crystal	system	theory	remark	result
amorphous Ga-Zn oxide (Ga:Zn = 1:1)	O atom (bonded to 3 Ga; 3.14 Å from the defect) at an O vacancy (charge +2; the missing O was bonded to 2 Ga and 1 Zn; nearest metals Zn at 2.7 Å, Ga at 2.7 Å, Ga at 3.1 Å, Zn at 3.7 Å and Ga at 3.8 Å)	LAK on r2SCAN geometries	such values missed their lab check; a learned potential made the glass	quadrupole coupling C_Q of ¹⁷O 3.43 MHz
gaseous SnBrI	name: bromoiodotin	r2SCAN-D4//ωB97X-D3(BJ)	not checked against measurements; probably a little low, as the bonds to iodine come out too short	vertical electron affinity 1.59 eV; anion vertical detachment energy 1.88 eV
a-InGaZnO4 at a low density of 4.75 g/cm³	Ga atom (bonded to 4 O; to 5 O without the defect; 2.00 Å from the defect) at an O vacancy (charge +2; the missing O was bonded to 1 In and 2 Ga; nearest metals Ga at 1.9 Å, Ga at 2.0 Å, In at 2.4 Å, Ga at 3.3 Å and Ga at 3.5 Å)	HSE06 on r2SCAN geometries	such values missed their lab check; a learned potential made the glass	quadrupole coupling C_Q of ⁷¹Ga 20.8 MHz
aqueous half-reaction [Cu(C2H3N)(H2O)5]²⁺ + e⁻ ⇌ [Cu(C2H3N)(H2O)3]⁺ + 2 H2O	ligand, in any protonation state: acetonitrile	PBE0-D3(BJ)/SMD//B3LYP-D4 with no outer waters and a literature proton hydration energy	the same calculation in ωB97M-V/SMD missed its lab check; the method's mean absolute error on like measurements is 0.38 V	standard reduction potential vs SHE 0.83 V
bare (111)-oriented rhodium surface	Ru atom (in C5H5Ru; bonded to 5 C, and to 3 Rh of the surface) of the adsorbed product of the step RuCp2 → Ru(C5H5)* + C5H5*, adsorption density 1.01 nm⁻²	r2SCAN ΔSCF on r2SCAN+rVV10 geometries	its lab check passed, but had no case like this; its calibration, in a metal, may not carry over; the product may have lower forms; less sure for a transition metal in a compound	core-level Ru 3d5/2 binding energy (from the Fermi level, calibrated to one measured line) 279.67 eV
gaseous AlH2(NHMe)	name: dihydrido(methylamido)aluminium	PBE0-D3(BJ)//ωB97X-D3(BJ)	not checked against measurements; the ion is at best metastable	adiabatic electron affinity -0.02 eV; anion vertical detachment energy 0.59 eV
the aqueous equilibrium [Cu(H2O)6]²⁺ + C4H2O4²⁻ ⇌ [Cu(C4H2O4)(H2O)3] + 3 H2O	ligand, in any protonation state: maleate	LC-ωPBE-D3(BJ)/SMD//B3LYP-D4 with no outer waters	the same calculation in ωB97M-V/SMD missed its lab check; the method's mean absolute error on like measurements is 8.8 log units	log10 of the binding constant at 25 °C 18.2
clean (0001) face of Al2O3 in the alpha phase	surface O atom (bonded to 3 Al, and to Al of the adsorbate; level with the adsorbate-free surface's top heavy atom; one of 3 alike) beside reacted AlMe3 (split into CH3Al (on O) and 2 × CH3 (on Al)), adsorption density 0.73 nm⁻²	HSE06 ΔSCF on r2SCAN+rVV10 geometries	its lab check passed, but had no case like this; other products may be lower	core-level O 1s binding energy (from the vacuum level of the adsorbate-free surface, calibrated to one measured line) 536.01 eV; core-level O 1s binding-energy shift (relative to the substrate's own line) 0.77 eV